DFT results

Task: estimate the LDA result for NbTe3Se8 [C2/m] (remark: doubtful: it includes the strain energy of another functional's geometry).
Answer: energy of mixing from TeSe2 and NbSe2 in the C2/m structure 32.29 meV/atom